DFT results

Ta5VRu4 (space group P4/mmm) | r2SCAN meta-GGA | single-crystal elastic constant C11 414 GPa | single-crystal elastic constant C12 166 GPa | single-crystal elastic constant C13 196 GPa | single-crystal elastic constant C33 325 GPa | single-crystal elastic constant C44 85.5 GPa | single-crystal elastic constant C66 89.9 GPa
Al1 Au4 Ba2 In2 (space group I4/mmm, #139) | r2SCAN meta-GGA | interband contribution to ε2 at 0.5 eV 35 | interband contribution to ε2 at 0.75 eV 45 | interband contribution to ε2 at 1 eV 34 | interband contribution to ε2 at 1.25 eV 23 | interband contribution to ε2 at 1.5 eV 17 | interband contribution to ε2 at 2 eV 9.9
As1 O4 Sb1 (space group P2_1/m, #11) | r2SCAN+rVV10 | Sb-site Vzz -34.8 ×10²¹ V/m² | (Vxx − Vyy)/Vzz at the Sb site 0.01 | modulus of the antimony nuclear quadrupole coupling e²Qq/h 457 MHz | Sb NQR frequency ν_NQR (highest line) 137 MHz | As-site Vzz 5.78 ×10²¹ V/m² | (Vxx − Vyy)/Vzz at the As site 0.36
LaMnZr2N4 (space group Cmcm) | r2SCAN meta-GGA | modulus of the manganese nuclear quadrupole coupling e²Qq/h 12.4 MHz | Mn NQR frequency ν_NQR (highest line) 3.63 MHz | Zr-site Vzz -2.91 ×10²¹ V/m² | (Vxx − Vyy)/Vzz at the Zr site 0.70 | modulus of the zirconium nuclear quadrupole coupling e²Qq/h 12.4 MHz | Zr NQR frequency ν_NQR (highest line) 3.45 MHz
ordered Rb0.625K0.375H (space group R-3m, #166) | r2SCAN+rVV10 | cell volume per atom 25 Å^3/atom
Ce3 Rb4 S8 Tb1 (space group R-3m, #166) | r2SCAN+rVV10 shifted to the HSE06 gap | zero-frequency electronic refractive index 2.01 | high-frequency dielectric constant ε∞ 4.02 | refractive index n (λ = 589 nm) 2.06 | birefringence in the long-wavelength limit 0.090 | optical birefringence at 589 nm 0.106 | Abbe number 22
Fe5 Nb1 V4 (space group P4/mmm, #123) | r2SCAN meta-GGA | reflectance dip wavelength 560 nm | reflectivity at the dip 48 %
Cu1 H1 O5 S1 Tl1 (space group P2_1/m, #11) | r2SCAN+rVV10 | effective mass of holes at 11° to the a-axis 30 m0